| crystal | space group | case | functional | remark | result |
|---|---|---|---|---|---|
| atomic H adsorbed on Ru(10-15) precovered with 8.9 CO per nm² | - | 1.35 nm² cell | rev-vdW-DF2 | the search may have missed a lower arrangement of the layer | d(H_ads–Ru_surf), shortest 1.84 Å |
| low quartz (silicon dioxide) | - | Li_i-Hf_Si associate, charge 0, spin 1/2, about C2 symmetry, nucleus: O with 1 Si at 1.59 Å, 1 Li at 1.82 Å and 1 Hf at 2.04 Å, 2.04 Å from the atom with the most spin, mean of 2 alike | PBEsol on HSE06 geometries | this charge is never the stable one | isotropic ¹⁷O HFCC -30.5 MHz; ¹⁷O anisotropic HFCC A_aniso (A∥ = A_iso + 2A_aniso) -3.75 MHz; quadrupolar coupling constant χ of oxygen-17 -2.75 MHz; integrated spin magnetization in the atom's Voronoi volume 0.062 electrons |
| gas-phase reaction MoH2Cp2 + SiF(OSiH3)3 → MoH2CpF + Si(OSiH3)3(cyclo[CHCHCHCHCH]) | - | second reactant: a molecular model of a fluoride; surface modeled: silica | r2SCAN-D4//ωB97X-D3(BJ) | not checked against measurements; the saddle lies below the separated products | Δ‡H at 298 K (singlet PES, referenced to separated reactants) 180.9 kJ mol⁻¹ |
| (-111)-oriented monoclinic HfO2 after surface hydroxylation (2.3 × 10¹⁴ terminal and 2.3 × 10¹⁴ bridging OH groups/cm²) | - | C atom (bonded to 2 H, C and Ru) of intact adsorbed RuCpEt(CO)2, areal coverage of 0.76 per square nanometer | HSE06 ΔSCF on r2SCAN+rVV10 geometries | its lab check passed, but had no case like this | C 1s BE (vs. E_vac of the adsorbate-free surface, one-point calibration to experiment) 289.18 eV |
| AlClF(a) → AlCl(a) + F(a) on the Al-terminated (10-11) face of Ni2Al3 | - | - | rev-vdW-DF2 | - | TS Al···F distance (bond cleavage) 2.76 Å; abs(ν_imag) at the TS, rigid slab 34 cm^-1; ZPE correction to the forward barrier -0.01 eV |
| cubic Si (silicon) | Fd-3m, no. 227 | Mn interstitial at the perfect screw (0°) dislocation, Burgers vector 1/2⟨110⟩, line along ⟨110⟩, core structure: glide set, reconstructed with a double period, one defect per 15.4 Å of line | r²SCAN | this method missed its lab check; the clean core has a lower form, which was corrected for | E_b to the dislocation (E_b > 0 attractive), E_F − E_VBM = 0.21 eV 0.77 eV; E_b to the dislocation (E_b > 0 attractive), E_F − E_VBM = 0.57 eV 0.74 eV |
| bromellite (beryllia) | - | F_i diffusion, path: the lowest for long-range travel, charge +1 | HSE | not checked against measurements | migration energy 2.71 eV |
| amorphous In-Zn-O with In:Zn = 1:1 | - | O vacancy holding one H (charge 0; as H on metal; the missing O was bonded to 2 In and 1 Zn; nearest metals Zn at 1.9 Å, In at 2.1 Å, In at 2.9 Å, In at 3.2 Å and In at 3.4 Å) | r²SCAN | not checked against measurements; a learned potential made the glass; it may ionize in a larger cell; this form is never the stable one in HSE06 | rms EPR linewidth ΔB_rms (whole pattern, In, Ga and H hyperfine structure) 726.1 mT; square root of the second central moment of the full EPR spectrum due to In, Ga and H hyperfine interactions without the nucleus contributing most 23.7 mT; fractional spin participation ratio in a supercell of approximately 160 atoms 0.030 |
| calcium-doped Hf0.75Zr0.25O2, antipolar orthorhombic phase (Pbca), 6.25% of cation sites doped, 3.12% of oxygen sites vacant as compensation | - | fully relaxed, single Hf23Zr7Ca2O62 SQS | HSE06 on r2SCAN+rVV10 geometries | not checked against measurements | total energy difference with respect to the polar Pca2_1 polymorph -15.6 meV per formula unit |
| a-InGaZnO4 (cooling rate 3 K/ps) | - | hydroxyl's H at an O vacancy holding two H (charge +2) | LAK on r2SCAN geometries | such values missed their lab check, which had only other elements; a learned potential made the glass; some sites include a lasting rearrangement of the glass | magnitude of the ²H NQCC C_Q, 8-site average 0.236 MHz; smallest ²H NMR quadrupolar coupling magnitude C_Q in a set of 8 sites 0.142 MHz; max abs(C_Q) for ²H over 8 sites 0.296 MHz; spread (1 s.d.) in the absolute value of the nuclear quadrupole coupling constant C_Q of ²H among 8 sites 0.049 MHz |
| pristine Al(111) | - | ordered monolayer of the alcohol C4H10O (R-OH → RO* + ½ H2, R = butyl), 3.63 molecules per square nanometre, with 1 in the computational cell | rev-vdW-DF2 | - | no. of gauche bonds in tails 0 per cell; average number of bonds anchoring the adsorbate to the surface 2 per molecule; avg. bond length, adsorbate O to substrate Al 1.94 Å |
| monolayer SnSSe on monolayer SnSe2, S-Sn-Se from the bottom, in AbC CbA stacking | - | anion positions in capital letters, lowest plane first, strained to remove the lattice mismatch | HSE06-D3(BJ) on r2SCAN+rVV10 geometries | not checked against measurements; sensitive to the layer spacing, which this method didn't relax | total energy minus that of the AbC AcB-stacked structure 129.74 meV per unit cell |
| W at the Σ9 (114)[1-10] symmetric tilt grain boundary in fcc Ir | - | one solute atom per 1.25 nm² | r²SCAN | only its sign was checked against measurements; the parted cell's thin grains changed as it relaxed | Δ(2γ_int) per solute atom in the Rice-Wang model, solute at its most stable site on either fracture surface (negative = embrittling) -0.07 eV; solute-induced change in work of separation, with the solute at its most stable site on either fracture surface -0.01 J/m2 |
| ligand-dissociation step Rh(cyclo[C(CHCH3)CHCHCHCH])* ⟶ Rh* + cyclo[C(CHCH3)CHCHCHCH]* at the Rh(100) surface | - | - | harmonic transition-state theory on RPBE//rev-vdW-DF2 | an adsorbate's ring lies on the surface, and has nearly left its metal; DFT didn't follow the whole path | base-10 logarithm of the forward reaction rate constant in s⁻¹ at 200 °C 5.2; base-10 logarithm of the forward reaction rate constant in s⁻¹ at 300 °C 6.5; base-10 logarithm of the forward reaction rate constant in s⁻¹ at 400 °C 7.4 |
| second transition state in the aqueous cleavage of the B-O bond of B(OH)F-OSi(OH)3 (a cluster model of borosilicate glass) by HF with H3PO4 | - | 3 further explicit waters, etchant at 1 mol/L, its parts already together, associative path; at this point: 2 H transfers | B3LYP-D4/C-PCM | - | B-O bond distance (bond to the leaving group) 1.478 Å; imag. freq. (abs. value) 356 cm^-1 |
| Mo bulk self-diffusion | - | - | rev-vdW-DF2 | the same calculation in r2SCAN missed its lab check | migration barrier of the Mo self-interstitial 0.05 eV |